According to r2SCAN, the (110) surface of Au4Ag3Al in No. 123 (6.3 Å film) has an average nearest-neighbor distance ⟨dNN⟩ of 2.760 Å, a film thickness measured between the outermost atomic centers of 4.681 Å and a shortest interatomic distance of 2.598 Å.
At the PBEsol level, the (010) surface of Ba2GeO2S2 in No. 11 (15.3 Å film) shows an ionisation energy of 5.69 eV.